crystal	space group	case	theory	remark	result
BaAuO₂	P6₃/mmc	(112̄0) slab, 10.5 Å film	HSE06 hybrid DFT	-	vacuum work function 4.82 eV
WPt₄	I4/m	(110) slab, 13.2 Å film	HSE06 hybrid DFT	doubtful: it includes the strain energy of another functional's geometry	surface formation energy 2.40 J/m²
Cd2InAl3O8	Cm	Au substituting for Cd (site 2 of 2), 1 in 4	PBEsol+SOC	-	total spin magnetic moment of the cell 0.939 μ_B; maximum atom-resolved spin moment 0.314 μ_B; maximum absolute m_orb over all atomic sites 0.116 μ_B
VO	P4/nmm	-	PBEsol+DMFT	-	largest long-lived d-shell local moment in the paramagnetic state 0.538 μ_B; largest instantaneous d-shell moment m_inst 1.800 μ_B; quasiparticle mass enhancement 1.851
Ba₂CuTeO₆	C2/m	neutral vacancy on the Te sublattice (site 1 of 2), 40-atom cell	r²SCAN+D3(BJ)-ATM	-	theoretical energy separation between the highest filled and lowest empty states 0.134 eV
LaY₄Al₂	R3̄m	(101̄1) slab, 13.5 Å film	HSE06 hybrid DFT	-	density of states within about 0.2 eV of the Fermi energy 0.964 states/eV per atom
Au₄Sn₂Bi₃	C2/m	(001) slab, 8.1 Å film	HSE06 hybrid DFT	doubtful: it includes the strain energy of another functional's geometry	surface formation energy 0.27 J/m²
D022 NbPd₃	I4/mmm	Hf on the Pd site (site 1 of 2), 1 in 27	HSE06 hybrid DFT	-	density of states within about 0.4 eV of the Fermi energy 0.390 states/eV per atom